Simulation summary

Calculations on V12W3Mo (P4/mmm) with r²SCAN yield a formation energy of -0.05 eV per atom. Calculations on NbBaF6 (P-1) with r²SCAN yield a Ba 5p PDOS per atom integrated over occupied states of 6.0, a mean energy of the filled barium 5p states measured from the valence band edge of -13.31 eV, a Nb 4d PDOS per atom integrated over occupied states of 2.5, a mean energy of the filled niobium 4d states measured from the valence band edge of -5.59 eV, a F 2p PDOS per atom integrated over occupied states of 5.6 and a mean energy of the filled fluorine 2p states measured from the valence band edge of -6.44 eV. With r2SCAN+rVV10, we obtain for CdAgCsBr4 (P21/m) a volume per atom of 33.2 Å3/atom. With r²SCAN, we obtain for Li4AlIrO6 (C2) a closest Al–O contact distance of 1.90 angstrom, a closest Ir–O contact distance of 1.96 angstrom and a closest Li–O contact distance of 2.03 angstrom. Calculations on Al2ZnLa3 (P4/mmm) with r²SCAN yield a reflectance at 450 nm of 67 %, a reflectance at 550 nm of 61 %, a reflectance at 633 nm of 57 % and a reflectance at 650 nm of 58 %. Calculations on rubidium bromate (R3m) with r²SCAN yield a CBM effective mass of 0.88 m_e. Calculations on Na4Si2Te5 (P-1) with r2SCAN+rVV10 yield a mean Bader basin volume V_Bader of Na of 10.5 Å3, a mean Bader basin volume V_Bader of Si of 16.4 Å3 and a mean Bader basin volume V_Bader of Te of 50.8 Å3. Calculations on Pt5La (P6/mmm) with r²SCAN yield an interband contribution to ε2 at 3 eV of 15 and an interband contribution to ε2 at 5 eV of 7.4.